First-principles data

* Sr2ZnZrS5 (space group No. 36): DFT (r2SCAN) incompressibility 52 GPa
* Ba2PdAl (space group No. 160): r2SCAN+rVV10 mean Ba Bader volume 48.0 Å^3, mean Pd Bader volume 35.2 Å^3, mean Al Bader volume 21.5 Å^3